Simulation summary

crystal & symmetry & case & functional & result \\
\hline
BeCd2ZnAs8 (beryllium cadmium zinc arsenide) & C222 & (1 0 0) face & r2SCAN+rVV10 & ionization energy 5.09 eV \\
CuBeSe2 (copper beryllium selenide) & I-42d & - & r2SCAN meta-GGA & bulk modulus B_0 76 GPa \\
Sr2HfO4 (strontium hafnium oxide) & Pbca & - & r2SCAN meta-GGA & optical dielectric constant 3.76; min. optical phonon freq. (Γ point) 47 1/cm; maximum phonon frequency ω_max at Γ (with NAC) 815 1/cm; average polar-mode frequency ⟨ω⟩ 128 1/cm \\
Zn3MnO4 (zinc manganese oxide) & P-43m & temperature: 300 & Boltzmann equation in r2SCAN+U & mean fractional linewidth ⟨Γ/ω⟩ at T = 300 K from the r2SCAN+U phonon Boltzmann equation 0.82 %; relative contribution of phonon coherences to the lattice thermal conductivity at 300 K (BTE, r2SCAN+U) 1.42 % \\
Ba3Sc2IrO9 (barium scandium iridium oxide) & P-3m1 & - & HSE06 hybrid DFT & calculated band-gap energy 1.30 eV \\
ordered BeTe0.25Se0.75 & P-43m & temperature: 300 & r2SCAN meta-GGA & max. principal κ_L (300 K, BTE, r2SCAN) 46.94 W m⁻¹ K⁻¹; lattice contribution to the thermal conductivity at 300 K (directional average, single isotope per element, r2SCAN + BTE) 70.78 W m⁻¹ K⁻¹; four-phonon contribution to the total scattering rate of heat-carrying phonons at 300 K (BTE, r2SCAN) 5.6 %; Λ_50 at 300 K (phonon BTE, r2SCAN) 142.7 nm; κ_lat along the a axis at 300 K from the phonon Boltzmann equation in r2SCAN 46.94 W m⁻¹ K⁻¹; b-axis κ_l at T = 300 K obtained by solving the BTE with the r²SCAN functional 46.94 W m⁻¹ K⁻¹ \\
Hf3VB8 & P6/mmm & (10-14) surface & r2SCAN meta-GGA & electron work function 4.36 eV \\
wolframite-type gallium tantalate & P2/c & - & HSE06 hybrid DFT & calculated minimum direct band gap 5.38 eV \\